HSE06 on r2SCAN geometries run on amorphous InGaZnO4, Ga atom (bonded to 5 O; 2.93 Å from the defect) at interstitial H (charge -1; as H on metal; nearest metals Zn at 1.7 Å, Ga at 1.8 Å, Zn at 2.7 Å, Ga at 2.9 Å and Zn at 3.0 Å) (remark: such values missed their lab check; a learned potential made the glass; usually not the lowest form at this charge) finished: ⁷¹Ga quadrupolar coupling constant C_Q = 16.7 MHz